Computed values

- Hf2RhAu6 [C2/m]: DFT-r2SCAN average volume per atom 17.6 Å^3/atom
- LaCuGaAl2 [Imm2]: DFT-r2SCAN elastic stiffness C44 72.6 GPa, elastic stiffness C55 64.9 GPa, elastic stiffness C66 55.7 GPa
- NdPdScSe3 [P21/m]: DFT-r2SCAN shortest Pd–Se bond length 2.54 Å, shortest Sc–Se bond length 2.68 Å, shortest Nd–Se bond length 2.98 Å
- La2PuO6 [Immm]: r²SCAN+U E_hull 75 meV/atom, crystallographic density Dx 8.04 g/cm³
- ZrTa5 [Cmmm]: DFT-r2SCAN dNN(Ta–Ta) 2.76 Å, shortest Zr–Ta bond length 2.90 Å
- Ta6V7 [R-3m]: DFT-r2SCAN DOS(EF) 1.06 per eV per atom
- CaNp(PO4)2 [C2]: DFT-r2SCAN E_hull 36 meV/atom, cohesive energy 6.01 eV per atom, crystallographic density Dx 5.14 g/cm³, formation energy E_f calculated with spin–orbit coupling (SOC) -3.011 eV per atom
- ErPd2Si [Pnma]: DFT-r2SCAN ρλ along the worst axis 47.1 ×10⁻¹⁶ Ω m²